Computed values

[HSE06 on r²SCAN geometries] low-density amorphous InGaZnO4 (5.24 g/cm³), Ga atom (bonded to 4 O at 1.82 to 1.96 Å), defect-free, quenched sample 3 (remark: such values missed their lab check; a learned potential made the glass): NQCC C_Q for Ga-71 = 23.7 MHz